- SrPt2GaAl (space group I-4m2), (100) surface, 8.4 Å film: r2SCAN E<sub>vac</sub> − E<sub>F</sub> 3.6 eV
- TaIr<sub>5</sub> (space group Cmmm), (010) face, film thickness 11.6 Å: vdW-DF2 E<sub>vac</sub> − E<sub>F</sub> 5.4 eV
- W<sub>4</sub>Mo<sub>4</sub>Cr (space group Fmmm), (100) face, film thickness 8.8 Å: HSE06 E<sub>vac</sub> − E<sub>F</sub> 4.8 eV
- Ta<sub>2</sub>WCu (space group P4/mmm), (110) face, film thickness 11.5 Å: HSE03 E<sub>vac</sub> − E<sub>F</sub> 4.9 eV
- Sr<sub>2</sub>AgGa (space group Amm2), (010) face, film thickness 4.5 Å: HISS E<sub>vac</sub> − E<sub>F</sub> 2.3 eV
- YNbSi (space group P4/nmm), (100) face, film thickness 9.9 Å: HSE06 E<sub>vac</sub> − E<sub>F</sub> 3.7 eV
- TaWN (space group P3m1), (11-20) face, film thickness 7.6 Å: PBEsol E<sub>vac</sub> − E<sub>F</sub> 4.1 eV
- YCoGe2 (space group Cmcm), (100) surface, 4.1 Å film: PBEsol E<sub>vac</sub> − E<sub>F</sub> 3.6 eV
- MgAg<sub>2</sub>TeSe<sub>4</sub> (space group Imma), (110) face, film thickness 8.3 Å: HSE06 E<sub>vac</sub> − E<sub>F</sub> 5.0 eV
- KSmS<sub>2</sub> (space group R-3m), (11-20) face, film thickness 6.2 Å: PBEsol E<sub>vac</sub> − E<sub>F</sub> 3.9 eV
- Au<sub>5</sub>Al, (10-10) film, ~13 Å slab cut parallel to the {11-20} planes of the hexagonal parent structure: TM (remark: doubtful) E<sub>vac</sub> − E<sub>F</sub> 4.9 eV
- Hf<sub>2</sub>PdGe<sub>2</sub> (space group P4/mbm), (100) face, film thickness 13.1 Å: HSE06 E<sub>vac</sub> − E<sub>F</sub> 3.5 eV
- Ir<sub>4</sub>CoAl<sub>5</sub> (space group P4/mmm), (110) face, film thickness 4.2 Å: BEEF-vdW E<sub>vac</sub> − E<sub>F</sub> 5.1 eV
- CuCrS<sub>2</sub> (space group R3m), (11-20) face, film thickness 3.5 Å: PBEsol E<sub>vac</sub> − E<sub>F</sub> 4.8 eV
- AuCu<sub>4</sub> (space group I4/m), (110) face, film thickness 12.4 Å: LDA E<sub>vac</sub> − E<sub>F</sub> 4.5 eV
- Ge<sub>2</sub>Si<sub>3</sub>C<sub>5</sub>, substitutional P impurity at the Si site (PSi) (site 2 of 3) in a sheet, site fraction 1/12: HSE06 (remark: doubtful) E<sub>vac</sub> − E<sub>F</sub> 4.3 eV